{"compound": "TlAs2O6", "space_group": "P-31m, trigonal", "method": "r2SCAN", "atomic volume [Å³/atom]": 12.3}
{"compound": "Ag4BiTa3O12", "space_group": "R-3", "method": "PBE", "atomic volume [Å³/atom]": 12.8}